Computed values

According to r²SCAN+rVV10, the band of the bend of OH bonded to Si (mixed with the motion of the slab's own bonds; one mode per cell) at the reacting site after the step O-H* + (O)2HfCl2* → (O)3HfCl* + HCl (earlier: HfCl4 binds at O-H and loses Cl as HCl, then the grafted group loses Cl as HCl to another O-H) on a-SiO2 terminated by OH at an areal density of 4.1 nm⁻² (slab model with a cell area of 1.5 nm²) (remark: not checked against measurements; one small patch, and a learned potential made the glass; the product may have lower forms; less sure, as it couples to atoms that were held) has an out-of-plane IR intensity per cell of 40 km/mol.